First-principles data

- GaBAs$_2$ in P$\bar{4}$m2: PBEsol+SOC reciprocal of the direction-averaged inverse hole effective mass 0.148 m_0
- calcium sulphate (CaSO$_4$) in Pmn2$_1$: DFT-PBE (remark: doubtful) reciprocal of the direction-averaged inverse hole effective mass 3.572 m_0
- disilicon dinitride oxide (Si$_2$N$_2$O) in Cmc2$_1$: DFT-PBEsol reciprocal of the direction-averaged inverse hole effective mass 2.328 m_0
- ordered Bi$_2$Te$_{1.5}$Se$_{1.5}$, two-dimensional structure, ε$_{biax}$ = +0.75% in plane: WC reciprocal of the direction-averaged inverse hole effective mass 1.517 m_0
- Mg2SnGeO6 in R3: DFT-PBEsol reciprocal of the direction-averaged inverse hole effective mass 2.057 m_0
- PbSi$_7$C$_8$ in Pm: DFT-r2SCAN reciprocal of the direction-averaged inverse hole effective mass 0.613 m_0
- AlGaP2 in P3m1: DFT-PBE reciprocal of the direction-averaged inverse hole effective mass 0.315 m_0
- Sc$_2$LuAlO$_6$ in R3: DFT-PBE reciprocal of the direction-averaged inverse hole effective mass 1.927 m_0
- ordered In$_{1.5}$Ga$_{0.5}$O$_3$ in R3, under +2.25% shear between [0001] and [11$\bar{2}$0]: DFT-PBE (remark: doubtful) reciprocal of the direction-averaged inverse hole effective mass 1.682 m_0
- titania (TiO$_2$) in P3$_2$21, under uniaxial strain of +0.8% in the [1$\bar{1}$00] direction: GFN1-xTB (tight binding) (remark: doubtful) reciprocal of the direction-averaged inverse hole effective mass 2.648 m_0; vs experiment: unstrained TiO2 (anatase, I41/amd): hole mass = 0.8 m_e (298 K)
- AgLiTaNbO$_6$ in R3: vdW-DF-cx (remark: doubtful) reciprocal of the direction-averaged inverse hole effective mass 1.880 m_0
- YScGaN$_3$ in C2/m: DFT-r2SCAN reciprocal of the direction-averaged inverse hole effective mass 0.465 m_0
- LaSb$_2$FeO$_6$ in R3: DFT-PBE reciprocal of the direction-averaged inverse hole effective mass 2.963 m_0, highest spin magnetic moment among all atomic sites 3.896 μ_B
- cubic MgPb$_2$TeO$_6$: DFT-PBE (remark: doubtful) reciprocal of the direction-averaged inverse hole effective mass 1.581 m_0
- ordered Ge$_{1.5}$Si$_{1.5}$N$_4$ in P$\bar{6}$: DFT (LDA) (remark: doubtful) reciprocal of the direction-averaged inverse hole effective mass 4.737 m_0
- RbKAu$_6$S$_4$ in Cm, under uniaxial strain of -1.5% in the [001] direction: DFT-PBE reciprocal of the direction-averaged inverse hole effective mass 1.520 m_0, strain energy E$_s$ 0.112 meV per atom, uniaxial stress (+ tensile, − compressive) -0.079 GPa